* the gas-phase ion-pair formation e⁻ + BrCN → CBr⁻ + N⁺ + e⁻, parent molecule: cyanogen bromide: ωB97M-V//ωB97X-D3(BJ) (remark: not checked against measurements) thermochemical threshold energy at 0 K 21.17 eV
* gas-phase dissociative ionization e⁻ + Hf(MeCp)Me(OMe) → Hf(MeCp)Me⁺ + OCH3 + 2 e⁻: B2GP-PLYP-D3(BJ)//ωB97X-D3(BJ) (remark: not checked against measurements) thermochemical threshold energy at 0 K 11.22 eV
* the gas-phase ion-pair formation e⁻ + Zr(NH2) → Zr⁺ + NH2⁻ + e⁻: ωB97M-V//ωB97X-D3(BJ) (remark: not checked against measurements; a ground state's spin is unsure; an atom's spin-orbit lowering may be too small) thermochemical threshold energy at 0 K 9.85 eV
* gas-phase dissociative electron attachment e⁻ + AlH(OtBu) → AlH⁻ + OtBu: CCSD(T)//ωB97X-D3(BJ) (remark: not checked against measurements) thermochemical threshold energy at 0 K 3.33 eV